amorphous SiO2 surface carrying 4.1 × 10¹⁴ OH/cm², band of the Si-O stretch of O bonded to Hf and Si (mixed with the symmetric Hf-O stretch of O bonded to Hf and Si; motion of the slab's own bonds; the higher in wavenumber of 2 such; one mode per cell) at the reacting site before the step (O)2HfCl2* + H2O → (O)2HfCl(OH)* + HCl (earlier: HfCl4 binds at O-H and loses Cl as HCl, then the grafted group loses Cl as HCl to another O-H), supercell cross-section 1.5 nm² by r2SCAN+rVV10 (remark: not checked against measurements; one small patch, and a learned potential made the glass) → infrared band strength per cell for out-of-plane polarisation 380 km/mol